{"compound": "SiO₂ layer on the 4H-SiC(1-100) surface", "system": "Si atom (bonded to 4 C at 1.86 to 1.89 Å; 2.6 Å from the defect's centre; 4.7 Å into the 4H-SiC from the interface) at interstitial H (charge +1; 2.9 Å into the 4H-SiC from the interface) in a stack", "method": "PBEsol ΔSCF on HSE06 geometries", "remark": "atoms' shifts narrowly missed their lab check; one small model of the interface; the frozen core made Si's shifts 12% too large in test molecules", "Si 2p binding energy shift with respect to the average in the interior of defect-free 4H-SiC [eV]": 0.38, "Si 2p core-level shift in the initial-state approximation, relative to the average for atoms inside the 4H-SiC in the absence of the defect [eV]": 0.35, "screening term in ΔEB(Si 2p), with the mean line inside the defect-free 4H-SiC taken as zero [eV]": 0.03}